According to optB88-vdW//r2SCAN+rVV10, an inhibitor layer of trimethoxy(propyl)silane (bound by Si(nPr)(OMe)3 → SiC6H15O3* + ½ H2) on bare Cu(111) slab (in-plane cell area 1.48 nm²) (remark: r2SCAN+rVV10 missed its lab check on layers' densities and losses; the full layer is bonded otherwise than a lone molecule; the full layer is unfavourable at 200 °C and 100 Pa; this layer may not form) has a saturation coverage (until sites run out or further molecules gain over 0.5 eV less than the first) of 2.0 molecules per nm².
At the ωB97M-V//r2SCAN+rVV10 level, an inhibitor layer of tris(dimethylamino)(methyl)silane (bound by SiMe(NMe2)3 + H* → SiC5H15N2* + C2H7N) on OH-terminated amorphous HfO<sub>2</sub> (6.7 OH nm⁻²) (in-plane cell area 1.19 nm²) (remark: r2SCAN+rVV10 missed its lab check on layers' densities and losses; one patch of a glass that a learned potential made; this layer may not form) shows a saturation coverage (until sites run out or further molecules gain over 0.5 eV less than the first) of 1.7 molecules per nm².
According to r2SCAN+rVV10, an inhibitor layer of acetic acid (bound by AcOH + OH* → C2H3O2* + H2O) on methylated amorphous SiO2 (a model of SiOCH), with 2.8 Si-CH3 and 1.4 OH per nm² (1.45 nm² cell) (remark: this method missed its lab check on layers' densities and losses; another form might fill its gaps; one patch of a glass that a learned potential made; the slab may have a lower form) has a saturation coverage (until sites run out or further molecules gain over 0.6 eV less than the first) of 0.7 molecules per nm².
According to RPBE//r2SCAN+rVV10, an inhibitor layer of 1,3-diisopropylimidazol-2-ylidene (bound by IiPr → C9H15N2* + ½ H2) on bare W(110) slab (in-plane cell area 1.48 nm²) (remark: r2SCAN+rVV10 missed its lab check on layers' densities and losses) has a saturation coverage (until sites run out or further molecules gain over 2.0 eV less than the first) of 1.3 molecules per nm².